{"compound": "GdCuSn", "space_group": "P6_3mc, #186", "system": "+2% uniaxial strain along [1-100]", "method": "DFT (PBE)", "mean transverse strain ε_trans [%]": -0.585}
{"compound": "Fe3Co2Ni", "space_group": "P4/mmm, #123", "system": "+2% uniaxial strain along [001]", "method": "DFT-LDA", "mean transverse strain ε_trans [%]": -0.935}
{"compound": "VTiCN", "space_group": "R3m, #160", "system": "-1.5% uniaxial strain along [0001]", "method": "DFT-LDA", "mean transverse strain ε_trans [%]": 0.373}
{"compound": "Zr2CN", "space_group": "R-3m, #166", "system": "-1.5% uniaxial strain along [11-20]", "method": "DFT (PBEsol)", "mean transverse strain ε_trans [%]": 0.340}
{"compound": "Hf2Mo2CN3", "space_group": "P-6m2, #187", "system": "-3% uniaxial strain along [11-20]", "method": "DFT (PBEsol)", "mean transverse strain ε_trans [%]": 0.699}
{"compound": "Mg2Ti3O8", "space_group": "P63mc", "system": "-1.5% uniaxial strain along [0001]", "method": "DFT (PBEsol)", "mean transverse strain ε_trans [%]": 0.281}
{"compound": "hafnium zirconate", "space_group": "P-4m2, #115", "system": "+3% uniaxial strain along [110]", "method": "DFT (PBE)", "mean transverse strain ε_trans [%]": -0.520}
{"compound": "Nb3W2Mo", "space_group": "P3m1, #156", "system": "+0.8% uniaxial strain along [11-20]", "method": "DFT (PBE)", "mean transverse strain ε_trans [%]": -0.283}
{"compound": "W4S7Se", "space_group": "P3m1, #156", "system": "+1.6% uniaxial strain along [1-100]", "method": "PBE+D3(BJ)", "mean transverse strain ε_trans [%]": -0.261}
{"compound": "SnGeSSe3", "space_group": "P3m1, #156", "system": "-1% uniaxial strain along [1-100]", "method": "r2SCAN+D3(BJ)", "mean transverse strain ε_trans [%]": 0.282}
{"compound": "rutile titania", "system": "+2% uniaxial strain along [001]", "method": "DFT (PBEsol)", "mean transverse strain ε_trans [%]": -0.683}
{"compound": "RhCo6Ni5", "space_group": "P3m1, #156", "system": "+1.6% uniaxial strain along [0001]", "method": "DFT (PBE)", "mean transverse strain ε_trans [%]": -0.356}
{"compound": "HfRhGe", "space_group": "P-62m, #189", "system": "+2% uniaxial strain along [0001]", "method": "DFT (r2SCAN)", "mean transverse strain ε_trans [%]": -0.712}
{"compound": "GaBP2", "space_group": "R3m, #160", "system": "+0.5% uniaxial strain along [0001]", "method": "DFT (PBEsol)", "mean transverse strain ε_trans [%]": -0.094}
{"compound": "La2AuAgAl6", "space_group": "P4mm, #99", "system": "-1% uniaxial strain along [010]", "method": "DFT (PBEsol)", "mean transverse strain ε_trans [%]": 0.263}
{"compound": "Cd4ZnSe5", "space_group": "I-4m2, #119", "system": "-0.8% uniaxial strain along [001]", "method": "DFT (r2SCAN)", "mean transverse strain ε_trans [%]": 0.337}